Q: What does ωB97M-V/C-PCM//B3LYP-D4 give for the aqueous cleavage of the Si-O bond of Si(CH3)(OH)2-OSi(OH)3 (a cluster model of a low-k organosilicate) by H3PO4 (3 further explicit waters, etchant at 1 mol/L, associative path) (remark: this method missed its lab check; in ωB97M-V/SMD it lies below a neighboring minimum, so is no barrier from that side)?
A: The Gibbs free energy of the first transition state (Si-O bond formation) relative to the separated reactants at 25 °C is 78.0 kJ mol⁻¹.

Task: estimate the r2SCAN+rVV10 result for one Na adatom on unsupported monolayer graphene bearing a divacancy in the 555-777 configuration (adsorbed state, relaxed) (remark: this method missed its lab check).
Answer: atom–sheet distance, measured from the sheet's mid-plane 2.05 Å